Task: estimate the DFT (r2SCAN) result for a Ga atom (bonded to 4 O; 3.77 Å from the defect) at an O vacancy (charge 0; the missing O was bonded to 2 In, 1 Ga and 1 Zn; nearest metals Ga at 1.6 Å, Zn at 1.7 Å, In at 2.5 Å, In at 3.2 Å and Ga at 3.8 Å) in low-density a-InGaZnO4 (ρ = 5.24 g/cm³) (remark: such values missed their lab check; a learned potential made the glass).
Answer: quadrupole coupling C_Q of ⁷¹Ga -5.5 MHz and field-gradient asymmetry η 0.68